First-principles data

Calculations on the CsCl-type FeRh(110) surface (4.3 Å thick film) with DFT-PBE yield a magnetization M of 2.17 μB/atom.

With DFT-PBEsol, we obtain for the tetragonal Mn2ZnAl(110) surface in P4/mmm (5.7 Å thick film) a magnetization M of 1.44 μB/atom.